{"compound": "BeTe", "space_group": "F4̄3m", "system": "cleavage fracture on (111) planes, with a stepped cut in a cell of 8.01 × 8.01 Å at 60°", "method": "r2SCAN", "remark": "not checked against measurements; may depend on the slab's thickness", "Griffith work of fracture after relaxation (both fracture surfaces together, lowest-energy structure identified by r2SCAN) [J/m²]": 1.25}
{"compound": "Mo", "space_group": "Im3̄m", "system": "(100) cleavage through a layer of substitutional Au on Mo sites, 2.52 Au per nm² or 1 per 4 primitive cells of the plane, neutral cell, cut between atomic planes 1.58 Å apart", "method": "PBEsol on rescaled r2SCAN geometries", "remark": "not checked against measurements; may be of another magnetic state", "relaxed W_sep (total for the two surfaces) [J/m²]": 5.96}
{"compound": "TiSi", "space_group": "Pnma", "system": "cleavage fracture on (110) planes, FeB-type structure, axes b < c < a, cut between atomic planes 0.47 Å apart, with Ti outermost on both sides", "method": "r2SCAN", "remark": "not checked against measurements", "relaxed cleavage energy (sum over both faces, 1×1 cell) [J/m²]": 3.83, "rigid decohesion energy (sum over both surfaces, no relaxation) [J/m²]": 4.28, "critical cleavage stress σc for rigid separation [GPa]": 30.6, "opening displacement at peak traction [Å]": 0.52, "unrelaxed work of separation per bond broken [eV]": 0.83}
{"compound": "InP", "space_group": "F4̄3m", "system": "cleavage fracture on (111) planes, cut between atomic planes 2.56 Å apart, with In outermost on one side and P on the other", "method": "HSE06 on r2SCAN geometries", "remark": "not checked against measurements; may depend on the slab's thickness", "relaxed cleavage energy (sum over both faces, 1×1 cell) [J/m²]": 2.68}
{"compound": "Ga₂O₃", "space_group": "C2/m", "system": "cleavage fracture on (010) planes, β-gallia-type structure, axes b < c < a, β = 104°, a cut that shares one atomic plane's atoms between the two sides, with Ga and O outermost on both sides", "method": "PBEsol on rescaled r2SCAN geometries", "remark": "not checked against measurements; a lower structure may be missing; may depend on the slab's thickness; the clean faces are a reconstruction, which may need heat to form", "relaxed cleavage energy (sum over both faces, 1×1 cell) [J/m²]": 2.87}
{"compound": "SiO₂", "space_group": "P3₁21", "system": "cleavage fracture on (011̄1) planes, α-quartz structure, with a stepped cut in a cell of 7.31 × 9.83 Å at 110°", "method": "HSE06 on r2SCAN geometries", "remark": "not checked against measurements; the slab may have begun to change phase, so it may depend on the thickness; the clean faces are a reconstruction, which may need heat to form; may depend on the slab's thickness; the indices depend on the axes' setting, which may be turned 180° about c from the usual one", "Griffith work of fracture after relaxation (both fracture surfaces together, lowest-energy structure identified by r2SCAN) [J/m²]": 2.20}
{"compound": "MoP", "space_group": "P-6m2", "system": "cleavage on the (10-10) plane, WC-type structure, cut between atomic planes 1.87 Å apart, with P outermost on one side and Mo on the other", "method": "PBEsol on rescaled r2SCAN geometries", "remark": "not checked against measurements; may be of another magnetic state", "relaxed cleavage energy (sum over both faces, 1×1 cell) [J/m²]": 4.38, "rigid decohesion energy (sum over both surfaces, no relaxation) [J/m²]": 5.38, "critical stress σc for rigid cleavage, estimated at the r²SCAN peak-stress opening [GPa]": 40.9}
{"compound": "VC", "space_group": "Fm3̄m", "system": "cleavage fracture on (110) planes, with a stepped cut in a cell of 4.14 × 5.86 Å", "method": "PBEsol on rescaled r2SCAN geometries", "remark": "not checked against measurements; may be of another magnetic state; the slab has begun to turn into another phase", "Griffith work of fracture after relaxation (both fracture surfaces together, lowest-energy structure identified by r2SCAN) [J/m²]": 4.99}
{"compound": "IrAl₃", "space_group": "P6₃/mmc", "system": "cleavage fracture on (112̄0) planes, Na3As-type structure, cut between atomic planes 2.13 Å apart, with Ir and Al outermost on both sides", "method": "RPBE on rescaled r2SCAN geometries", "remark": "not checked against measurements", "relaxed cleavage energy (sum over both faces, 1×1 cell) [J/m²]": 2.16, "rigid decohesion energy (sum over both surfaces, no relaxation) [J/m²]": 2.58, "critical stress σc for rigid cleavage, estimated at the r²SCAN peak-stress opening [GPa]": 21.3}
{"compound": "Cu", "space_group": "Fm3̄m", "system": "(111) cleavage through a layer of substitutional Ag on Cu sites, 18.09 Ag per nm² or 1 per primitive cell of the plane, neutral cell, cut between atomic planes 2.06 Å apart", "method": "RPBE on rescaled r2SCAN geometries", "remark": "not checked against measurements", "relaxed W_sep (total for the two surfaces) [J/m²]": 1.402}
{"compound": "Ir", "space_group": "Fm3̄m", "system": "brittle cleavage on a (111) plane containing an interstitial hydrogen layer, 15.63 H per nm² or 1 per primitive cell of the plane, neutral cell, cut between atomic planes 2.22 Å apart", "method": "r2SCAN", "remark": "not checked against measurements", "relaxed W_sep (total for the two surfaces) [J/m²]": 1.269}